First-principles data

crystal	system	theory	remark	thermochemical threshold energy at 0 K [eV]
the gas-phase dissociative ionization e⁻ + IrCl2Br → IrClBr⁺ + Cl + 2 e⁻	-	PBE0-D3(BJ)//ωB97X-D3(BJ)	not checked against measurements; a ground state's spin is unsure	12.22
dissociative electron capture by gaseous Mo(O)H to give MoH + O⁻	-	r2SCAN-D4//ωB97X-D3(BJ)	not checked against measurements	4.43
gas-phase dissociative electron attachment e⁻ + ScH(vinyl)2 → Sc(vinyl)2 + H⁻	-	r2SCAN-D4//ωB97X-D3(BJ)	not checked against measurements	2.41
dissociative attachment (e + PCl → P + Cl⁻, gas phase)	-	r2SCAN-D4//ωB97X-D3(BJ)	not checked against measurements	-0.07
gas-phase dissociative electron attachment e⁻ + TiCl(OEt) → TiCl + OEt⁻	-	r2SCAN-D4//ωB97X-D3(BJ)	not checked against measurements	3.16
gas-phase dissociative ionization e⁻ + MoCl2(NCMe) → MoCl(NCMe) + Cl⁺ + 2 e⁻	NCMe: acetonitrile	PBE0-D3(BJ)//ωB97X-D3(BJ)	not checked against measurements; a ground state's spin is unsure	17.18
gas-phase electron-impact dissociative ionization e + GeF₃(OH) → GeF₃⁺ + OH + 2e	-	B2GP-PLYP-D3(BJ)//ωB97X-D3(BJ)	not checked against measurements	14.50
the gas-phase dissociative ionization e⁻ + ReH2 → ReH⁺ + H + 2 e⁻	-	B2GP-PLYP-D3(BJ)//ωB97X-D3(BJ)	not checked against measurements; a ground state's spin is unsure	9.91